Simulation summary

formula; case; method; remark; kinetic energy of the transmitted Ar [eV]; share of its energy that the transmitted Ar keeps [%]; exit angle of the transmitted Ar (from the normal) [degrees]; scattering angle of the transmitted Ar (from its incident direction) [degrees]
MoS2 monolayer; one impact of a neutral 35 eV Ar atom, incident along the normal, aimed at a point 0.1 Å from the middle of the widest gap between the top atoms, on a line that passes 1.73 Å from S at the top and 1.87 Å from S at the top, slab at 0 K; r2SCAN molecular dynamics; "not checked against measurements; one trajectory, not a mean"; 9.03; 25.8; 4; 4